Simulation summary

When RuNiLaGe2 [I-4m2] is calculated with SevenNet-l3i5 (machine-learned potential) (remark: without LO-TO splitting), the top optical phonon is 256 cm-1.
We ran r2SCAN+rVV10 on Ti substituting for Fe (15-fold site) in Fe5Si3 [P63/mcm] (1 in 20) and found that its density of states within about 0.4 eV of the Fermi level is 0.556 states/eV per atom, its spin polarisation near the Fermi level is -38.74 %, its net spin moment of the cell is 36.07 μB and its largest spin moment on one atom is 2.882 μB.
When AlCaAsO [P63mc] is calculated with DFT (r2SCAN), the mean electron mass is 0.32 m_e.
We ran hybrid DFT (HSE06) on a neutral C interstitial in Zr3Ta2WC6 [P1] (36-atom cell) and found that its density of states within about 0.4 eV of the Fermi level is 0.226 states/eV per atom.
We ran DFT (r2SCAN) on a neutral Zn vacancy in ZnN2O6 [Pa-3] (36-atom cell) and found that its net spin moment of the cell is 2.001 μB and its largest spin moment on one atom is 0.113 μB.
We ran r2SCAN+rVV10 on the (111) surface of Ti2Rh6B [Fm-3m] (4.5 Å film) and found that its work function is 5.1 eV.
We ran HSE03 on the (010) surface of Co2Ag3Al3 [Cm] (5.7 Å film) and found that its theoretical band gap is 0.0 eV.
We ran MS-B86bl on the (100) surface of CaRuRhAs2 [I-4m2] (6.1 Å film) (remark: doubtful: it includes the strain energy of another functional's geometry) and found that its surface energy is 1.3 J/m2.
We ran DFT-PBEsol on Co2Ir3W [C2/m] and found that its volume is 13 Å³/atom.
When the (11-20) surface of TlScGeCl6 [P312] (film 6.7 angstroms in thickness) is calculated with hybrid DFT (HSE06), the theoretical band gap is 4.7 eV.
We ran DFT (r2SCAN) on Bi substituting for Te in BeCu2SiTe4 [I-42m] (1 in 16) and found that its lattice constant a is 5.801 Å, its lattice constant c is 11.99 Å, its mean distance from the doped site to its 4 nearest neighbours is 2.601 Å and its change in volume per atom is 0.397 %.
We ran DFT-PBEsol on TaTi2Si6 [C222] and found that its lowest optical phonon at the zone centre (negative if imaginary) is 116.7 cm⁻¹.
When the (110) surface of ThSi2-type YSi2 (film 13.8 angstroms in thickness) is calculated with rev-vdW-DF2, the density of states within about 0.2 eV of the Fermi level is 0.463 states/eV per atom.
When the Sc_Ga[0] defect (site 2 of 2) in Al2Ga3Sc3N8 [P-4] (32 atoms per supercell) is calculated with revTPSS, the theoretical widest gap near the Fermi level is 2.924 eV and the theoretical gap between filled and empty levels is 2.924 eV.
When a neutral P-on-Ga antisite (site 2 of 3) in InGa3P3As [R3m] (32-atom cell, from the pure elements) is calculated with DFT (LDA) (remark: doubtful: it includes the strain energy of another functional's geometry), the defect formation energy is 2.2 eV.
We ran MS-B86bl on the Ge_Sb defect in Al3GaN2Sb2 [Cmm2] (site fraction 1/8) and found that its density of states within about 0.4 eV of the Fermi level is 0.244 states/eV per atom.
We ran DFT (r2SCAN) on GeSi3 [Pmmn] and found that its volume is 21 Å³/atom.
When trirutile VTa2O6 is calculated with MGGAC (remark: not the ground state), the largest spin moment on one atom is 2.484 μB.
When the (110) surface of Rb3O4F [I4/mmm] (11.4 Å film) is calculated with DFT (r2SCAN), the mean distance to the nearest neighbour is 2.020 Å, the distance between the film's outermost nuclei is 8.633 Å and the shortest distance between two atoms is 1.324 Å.
We ran DFT-PBEsol on the (001) surface of Cu6Au5Pt [Immm] (film 11.8 angstroms in thickness) and found that its work function is 4.9 eV.
We ran DFT (LDA) on the H_O defect (3-fold site) in monoclinic WZnO4 (site fraction 1/16) and found that its net spin moment of the cell is 0.979 μB and its largest spin moment on one atom is 0.577 μB.
We ran HISS on the N_S defect (site 2 of 2) in Hf4BaS8 [R-3m] (site fraction 1/16) and found that its density of states within about 0.4 eV of the Fermi level is 0.250 states/eV per atom.
When the (110) surface of Rb2TeO2F4 [C2/m] (film 10.4 angstroms in thickness) is calculated with DFT-PBEsol, the electron affinity is 2.7 eV.
When the (010) surface of Al4Ni2Ru3Nb [Amm2] (film 6.3 angstroms in thickness) is calculated with hybrid DFT (HSE06), the theoretical band gap is 0.0 eV.